Calculated properties

With HSE06 with r2SCAN's spin-orbit shift, we obtain for a vertical W0.5Mo0.5Se2/WS2 heterostructure of monolayers a calculated lower sheet's gap of 2.04 eV and a calculated upper sheet's gap of 1.76 eV.

Calculations on PtTeSe on Sb2Te3 with HSE06 with r2SCAN's spin-orbit shift yield a calculated lower sheet's gap of 0.718 eV and a calculated upper sheet's gap of 1.13 eV.

Calculations on a vertical SnSe2/PtSe2 heterostructure of monolayers with HSE06 with r2SCAN's spin-orbit shift yield a calculated lower sheet's gap of 1.74 eV and a calculated upper sheet's gap of 1.45 eV.

Calculations on a vertical WTe2/W0.75Mo0.25Se2 heterostructure of monolayers with HSE06 with r2SCAN's spin-orbit shift yield a calculated lower sheet's gap of 1.74 eV and a calculated upper sheet's gap of 1.14 eV.